Calculated properties

V_O near the GeO2/Ge(111) interface, distance to interface 1 = 3.0 Å, in a-GeO2, Ge coordination number 2 by r²SCAN (remark: one site in one model; shallow levels aren't counted) -> single stable charge state over the full range of E_F in the Ge gap 0.00 e
C diffusion along the coincidence interface of Mo(110) with two sheets of graphene, lattice-matched at 16:22 surface cells with a 6.2° twist, mismatch strain of -0.1% and -2.6% taken up by graphene by RPBE+D4 (remark: the same calculation in r2SCAN missed its lab check; an idealized interface; some host atoms leave their sites in the lowest form; its electronic state is unsure; its dispersion energy is unsure) -> energy penalty for interstitial occupancy by C relative to its most stable state there 0.00 eV
Re (P63/mmc), Fe migration by the vacancy mechanism, on Re's site, paired with a vacancy of Re by RPBE on r2SCAN geometries (remark: not checked against measurements) -> migration barrier in all three dimensions 1.53 eV, maximum saddle-point energy of the dopant-moving jumps, with the lowest dopant–vacancy pair as zero 1.41 eV, E_b(solute–vacancy), with E_b > 0 for attraction 0.05 eV
α-cristobalite SiO2(101) with a single-silanol surface concentration of 4.9 × 10¹⁴ cm⁻², reaction Si-O-H* + AlMe3 → Si-O-AlMe2* + CH4 (next cycle's ligand exchange; following O-H* + SiCl4 → O-SiCl3* + HCl and then O-SiCl3* + H2O → O-SiCl2(OH)* + HCl and then O-SiCl2(OH)* + H2O → O-SiCl(OH)2* + HCl and then O-SiCl(OH)2* + H2O → O-Si(OH)3* + HCl; the grafted Si is bonded to one O of the surface), cell area 1.63 nm² by r2SCAN+rVV10 -> d_Al–O (newly formed bond, final state) 1.77 Å
single Na atom adsorbed on monolayer 1T-HfS2 by rev-vdW-DF2 (remark: the same calculation in r2SCAN+rVV10 missed its lab check on metal adatoms) -> E_b of the adatom relative to the free atom (negative = bound) -2.305 eV
corundum (alumina), complex formed by a Zr substitutional on Al and a F substitutional on O, +1 charge state, S = 1/2, symmetry close to C1 by HSE -> N↑ − N↓ summed over all Al atoms 0.06 electrons, N↑ − N↓ summed over all F atoms 0.08 electrons, N↑ − N↓ summed over all O atoms 0.19 electrons, N↑ − N↓ summed over all Zr atoms 0.68 electrons
amorphous In-Ga-Zn-O (In:Ga:Zn = 5:1:6), In atom (bonded to 5 O; to 6 O without the defect; 2.33 Å from the defect) at an O vacancy (charge +2; the missing O was bonded to 3 In; nearest metals In at 2.1 Å, In at 2.3 Å, In at 2.4 Å, In at 3.0 Å and In at 3.2 Å) by r²SCAN (remark: not checked against measurements; a learned potential made the glass; without the cell's charged background, about 0.2 eV higher per unit of positive charge; with the core hole its sign may differ) -> initial-state indium 1s core-electron binding energy minus its mean value in the film without defects 0.33 eV, In 1s BE shift (initial state only, same atom, defective minus pristine) 0.56 eV
the aqueous conversion of [Bi(CH3N5)2(OH)2(H2O)2]⁺ (octahedral, singlet, ligand bound by 2 ring N, protonated at ring N ×2) to [Bi(CH3N5)2(OH)2(H2O)]⁺ (square pyramidal, singlet, ligand bound by 2 ring N, protonated at ring N ×2), balanced by liquid water; ligand, in any protonation state: 5-aminotetrazolate by ωB97M-V/SMD//B3LYP-D4 with 12 explicit outer waters and a learned potential's vibrations (remark: not checked against measurements; unsure by about 10 kJ/mol) -> standard Gibbs free energy change at 25 °C 11.0 kJ mol⁻¹
2H-tungsten disulfide (P63/mmc), Au substitutional on W by DD-RSH-CAM -> Δr(Au) from the lattice site, q = +1 0.55 Å
reaction Mo(cyclo[CCHCHCHCH])(Cp)* → Mo(Cp)* + cyclo[CCHCHCHCH]* on Mo(111) by rev-vdW-DF2 (remark: this method missed its lab check; an adsorbate's ring lies on the surface, and has nearly left its metal; the barrier may be far too high, as the path may not begin at the reactant's lowest pose) -> transition-state energy relative to the adsorbed reactant 0.89 eV
Si(111), with one OH on each top Si atom, ordered monolayer of the aminosilane C8H21NSi (O-H* + R-SiMe2(NMe2) → O-SiMe2R* + HNMe2, R = butyl), 2.61 molecules/nm², 1 per cell by optB88-vdW on rev-vdW-DF2 geometries (remark: not checked against measurements) -> reaction energy per molecule relative to the uncoated surface and gas-phase molecules (negative = favorable) -1.26 eV
Zn_Al defect near the interface between amorphous Al2O3 and the amorphous InGa3Zn2O8 beneath it, distance to interface 1 = 1.5 Å, in a-Al2O3, O coordination number 4 by HISS (remark: one site in one model; shallow levels aren't counted) -> stable charge state at the a-InGa3Zn2O8 VBM 0.00 e, equilibrium charge state at E_F = E_C in a-InGa3Zn2O8 -1 e
Ta2C (P-3m1), Au migration by the vacancy mechanism, on Ta's site, paired with a vacancy of Ta by r²SCAN -> QTAIM (Bader) net atomic charge of Au at the saddle point -1.01 e, transition-state gold magnetic moment 0 μ_B, relaxation volume at the saddle point -2.6 Å³, nearest gold-carbon distance at the transition state 2.46 Å, nearest gold-tantalum distance at the transition state 2.84 Å
oxygen vacancy with 2 nearby Hf replaced by 2 Y, near the interface of monoclinic HfO2(001) with amorphous SiO2, at a depth of 0.2 Å in monoclinic HfO2 from interface 1 by HISS (remark: one site in one model; one charge is only metastable; the defect moves or rebonds away from this site; the same calculation in HSE06 missed its lab check) -> 0/-1 transition energy with respect to the valence-band top of monoclinic HfO2 7.96 eV
polar Pca2₁ ZrO2 containing Sr on 6.25% of cation sites together with compensating O-site vacancies on 3.12% of O sites, (001) layer, -2% biaxial strain, one quasi-random Zr30Sr2O62 structure, lowest polarization-inversion path found with no constraint on the path, 32 formula units by r2SCAN+rVV10 (remark: not checked against measurements; the path passes a structure below both polar states) -> ferroelectric switching barrier 10.2 meV per formula unit
o-Hf0.5Zr0.5O2 (Pca2₁, polar), ε = +2% (biaxial), (101) film, Hf16Zr16O64 SQS supercell, uniform P reversal, spacer and polar layers trading places by GGA-PBEsol (remark: not checked against measurements) -> ½ΔP on switching, c-axis component 48.8 μC cm⁻²
reactant complex of the gas-phase ligand exchange WH2Cp2 + BCl3 → WHCp2Cl + BHCl2, singlet spin state by ωB97X-D3(BJ) -> entropy with respect to the infinitely separated reactants (298 K, 1 bar) -158.7 J/(mol K), tungsten–boron interatomic distance for the additional bond joining the reactants 3.08 Å, Mayer bond order of the extra tungsten–boron bond connecting the two reactant fragments 0.18, sum of Hirshfeld atomic charges Σq over the fragment from reactant 1 0.40 e
monoclinic hafnium oxide (P21/c), Ni at an interstitial site, energetically preferred configuration in each charge state by DD-r2SCAN (remark: not checked against measurements) -> (+2/+1) charge transition level above the VBM 3.11 eV, pressure coefficient of the (+2/+1) transition level relative to the valence band maximum 3 meV/GPa, d[E_C − ε(+2/+1)]/dP 4 meV/GPa
gas-phase ligand-exchange reaction TaI5 + SiH(CH3)3 → TaHI4 + SiI(CH3)3 by CCSD(T)//ωB97X-D3(BJ) (remark: not checked against measurements) -> reaction enthalpy ΔH_r (298 K) 1.9 kJ mol⁻¹
Ti2CN (I41/amd), Ta on Ti's site, an ordered alloy by r²SCAN (remark: not checked against measurements) -> solution energy of Ta relative to bulk Ta and bulk Ti 0.92 eV
NaCl-type AlN with 8.33% Be and 8.33% Ge substitution on the cation sublattice, unstressed, disorder represented by a single Al40Be4Ge4N48 quasirandom cell by r2SCAN+rVV10 -> cell volume divided by the number of cation sites 16.42 Å³
TiSi2O6 with an amorphous structure, reaction Si-O + H2O → Si-OH + H-O of one molecule with one Si-O bond, one 1.61 Å bond taken as typical, in a 134° Si–O–Si linkage with 4 O on the attacked Si and 2 Si on the leaving-group O, on reaching the transition state by r2SCAN+rVV10 (remark: a learned potential made the glass; other bonds change too; the attacked bond doesn't fully break) -> Si–O distance for the scissile bond (attacked to departing atom) 1.81 Å, distance between the attacked Si and the O of the molecule 2.05 Å, interatomic distance between the reacting molecule's O and the migrating H 2.01 Å, leaving O–transferred H separation 1.00 Å
ZrSiO4 with an amorphous structure, reaction Zr-O + NH3 → Zr-NH2 + H-O of one molecule with one Zr-O bond, at one 2.24 Å bond picked as typical, with the attacked Zr bonded to 6 O, and the leaving O to 1 Si and 2 Zr at angles of 106° and 129° to the bond, before the molecule comes by r2SCAN+rVV10 (remark: a learned potential made the glass) -> q_Bader(attacked Zr) 2.66 e, q_Bader(leaving O) -1.52 e
the reaction Al(C2H5)Cl* → Al(C2H5)* + Cl* on Al/Cu-terminated θ-CuAl2(101) by harmonic transition-state theory on RPBE//rev-vdW-DF2 (remark: the surface itself rearranges) -> decadic logarithm of the forward rate coefficient in s⁻¹ at 200 °C 9.4, decadic logarithm of the forward rate coefficient in s⁻¹ at 300 °C 9.9, decadic logarithm of the forward rate coefficient in s⁻¹ at 400 °C 10.2, log10 of the site-normalized backward rate constant in s⁻¹ at unit coverages, 300 °C 9.2